1. HNMe2 adsorbed on β-Si3N4(0001) with 6.0 Si-H and 6.0 NH per nm², not dissociated, surface concentration 0.67E14 cm-2: r2SCAN+rVV10 distortion energy of the surface on adsorption 0.02 eV, adsorbate contribution to the deformation energy 0.00 eV, interaction energy between the distorted adsorbate and distorted surface -0.52 eV, dispersion component of the adsorption energy from the nonlocal correlation functional -0.21 eV
2. WCl5 adsorbed on Ge(100)-(2×1), with one Cl on each dimer atom, coverage 0.78 per nm², intact: r2SCAN+rVV10 distortion energy of the surface on adsorption 0.37 eV, adsorbate contribution to the deformation energy 0.42 eV, interaction energy between the distorted adsorbate and distorted surface -1.19 eV, dispersion component of the adsorption energy from the nonlocal correlation functional -0.52 eV, ΔE_ZPE on adsorption 0.02 eV, largest harmonic wavenumber of the adsorbed species 406 1/cm
3. Ru(EtCp)2 adsorbed on bare β-Ga2O3(010), not dissociated, surface concentration 0.73E14 cm-2: r2SCAN+rVV10 (remark: the surface is metastable, as it has a lower form) distortion energy of the surface on adsorption 0.38 eV, adsorbate contribution to the deformation energy 0.26 eV, interaction energy between the distorted adsorbate and distorted surface -2.30 eV, dispersion component of the adsorption energy from the nonlocal correlation functional -0.74 eV
4. Hacac (enol) on bare TiC(100), not dissociated, surface concentration 0.82E14 cm-2: r2SCAN+rVV10 (remark: a bond of the surface opens) distortion energy of the surface on adsorption 2.33 eV, adsorbate contribution to the deformation energy 4.83 eV, interaction energy between the distorted adsorbate and distorted surface -8.33 eV, dispersion component of the adsorption energy from the nonlocal correlation functional -0.55 eV
5. GaEt3 adsorbed on bare rutile TiO2(110), not dissociated, surface concentration 0.87E14 cm-2: r2SCAN+rVV10 (remark: at best metastable, as a reacted form is lower in r2SCAN+rVV10) distortion energy of the surface on adsorption 0.28 eV, adsorbate contribution to the deformation energy 0.54 eV, interaction energy between the distorted adsorbate and distorted surface -2.18 eV, dispersion component of the adsorption energy from the nonlocal correlation functional -0.70 eV
6. CF4 on clean Cu(100), not dissociated, surface concentration 0.99E14 cm-2: r2SCAN+rVV10 distortion energy of the surface on adsorption 0.00 eV, adsorbate contribution to the deformation energy 0.00 eV, interaction energy between the distorted adsorbate and distorted surface -0.21 eV, dispersion component of the adsorption energy from the nonlocal correlation functional -0.16 eV, ΔE_ZPE on adsorption 0.00 eV, largest harmonic wavenumber of the adsorbed species 1243 1/cm
7. octafluorocyclobutane adsorbed on bare Pd(111), not dissociated, surface concentration 0.95E14 cm-2: r2SCAN+rVV10 distortion energy of the surface on adsorption 0.00 eV, adsorbate contribution to the deformation energy 0.01 eV, interaction energy between the distorted adsorbate and distorted surface -0.49 eV, dispersion component of the adsorption energy from the nonlocal correlation functional -0.38 eV
8. NH2 on fluorinated h-La2O3(0001) (15.0 F/nm²), not dissociated, surface concentration 0.83E14 cm-2: r2SCAN+rVV10 (remark: one of several forms of this termination; the surface is metastable, as it has a lower form) distortion energy of the surface on adsorption 0.05 eV, adsorbate contribution to the deformation energy 0.02 eV, interaction energy between the distorted adsorbate and distorted surface -0.82 eV, dispersion component of the adsorption energy from the nonlocal correlation functional -0.09 eV, ΔE_ZPE on adsorption 0.08 eV, largest harmonic wavenumber of the adsorbed species 3518 1/cm
9. BF3 on the GaN(0001) surface with 3/4 ML OH and 1/4 ML H2O on the top Ga atoms, not dissociated, surface concentration 0.95E14 cm-2: r2SCAN+rVV10 (remark: the slab has an unscreened polarization field; the surface is metastable, as it has a lower form) distortion energy of the surface on adsorption 0.92 eV, adsorbate contribution to the deformation energy 1.81 eV, interaction energy between the distorted adsorbate and distorted surface -4.21 eV, dispersion component of the adsorption energy from the nonlocal correlation functional -0.23 eV, ΔE_ZPE on adsorption 0.03 eV, largest harmonic wavenumber of the adsorbed species 1191 1/cm
10. (benzene)(1,3-cyclohexadiene)ruthenium adsorbed on bare Ru(0001), not dissociated, surface concentration 0.99E14 cm-2: r2SCAN+rVV10 (remark: partly dissociated, with a bond stretched by over 18%) distortion energy of the surface on adsorption 0.41 eV
11. (2,4-dimethylpentadienyl)(ethylcyclopentadienyl)ruthenium adsorbed on bare W(110), coverage 0.88 per nm², intact: r2SCAN+rVV10 (remark: partly dissociated, with a bond stretched by over 18%) distortion energy of the surface on adsorption 0.35 eV, adsorbate contribution to the deformation energy 9.05 eV, interaction energy between the distorted adsorbate and distorted surface -13.92 eV
12. CF2 adsorbate on a clean amorphous Al2O3 substrate, not dissociated, surface concentration 0.90E14 cm-2: r2SCAN+rVV10 (remark: one small patch, and a learned potential made the glass; at best metastable, as a reacted form is lower in r2SCAN+rVV10) distortion energy of the surface on adsorption 0.88 eV, adsorbate contribution to the deformation energy 0.10 eV, interaction energy between the distorted adsorbate and distorted surface -2.68 eV, dispersion component of the adsorption energy from the nonlocal correlation functional -0.12 eV, ΔE_ZPE on adsorption 0.10 eV, largest harmonic wavenumber of the adsorbed species 1211 1/cm
13. TaCl5 on chlorinated monoclinic HfO2(-111) with 2.3 terminal and 6.9 bridging Cl per nm², not dissociated, surface concentration 0.76E14 cm-2: r2SCAN+rVV10 distortion energy of the surface on adsorption 0.08 eV, adsorbate contribution to the deformation energy 0.32 eV, interaction energy between the distorted adsorbate and distorted surface -1.08 eV, dispersion component of the adsorption energy from the nonlocal correlation functional -0.45 eV, ΔE_ZPE on adsorption 0.01 eV, largest harmonic wavenumber of the adsorbed species 412 1/cm
14. MeOH adsorbed on GaAs(100)-(2×2), ending in As-S pairs, coverage 0.78 per nm², intact: r2SCAN+rVV10 distortion energy of the surface on adsorption 0.02 eV, adsorbate contribution to the deformation energy 0.01 eV, interaction energy between the distorted adsorbate and distorted surface -0.58 eV, dispersion component of the adsorption energy from the nonlocal correlation functional -0.18 eV, ΔE_ZPE on adsorption 0.03 eV, largest harmonic wavenumber of the adsorbed species 3679 1/cm
15. dicobalt hexacarbonyl tert-butylacetylene adsorbed on Si(111), with one Cl on each top Si atom, not dissociated, surface concentration 0.87E14 cm-2: r2SCAN+rVV10 distortion energy of the surface on adsorption 0.01 eV, adsorbate contribution to the deformation energy 0.00 eV, interaction energy between the distorted adsorbate and distorted surface -0.69 eV, dispersion component of the adsorption energy from the nonlocal correlation functional -0.57 eV
16. RuO4 adsorbed on bare Ti(0001), coverage 0.84 per nm², intact: r2SCAN+rVV10 (remark: partly dissociated, with a bond stretched by over 18%; the slab's magnetism is unchecked; the slab's magnetism is probably much exaggerated; at best metastable, as a reacted form is lower in r2SCAN+rVV10) distortion energy of the surface on adsorption 0.53 eV, adsorbate contribution to the deformation energy 8.74 eV, interaction energy between the distorted adsorbate and distorted surface -21.17 eV, dispersion component of the adsorption energy from the nonlocal correlation functional -0.42 eV, ΔE_ZPE on adsorption -0.03 eV, largest harmonic wavenumber of the adsorbed species 935 1/cm